Computed values

* Si occupying one C site near the interface between (1-100)-oriented 4H-SiC and its SiO<sub>2</sub> overlayer, z = 0.2 Å into a-SiO<sub>2</sub> (z = 0 at interface 2), bonding neighbors: 1 O, 3 Si: TASK (remark: one site in one model; the same calculation in HSE06 missed its lab check) effective correlation energy U (charge -1) 0.34 eV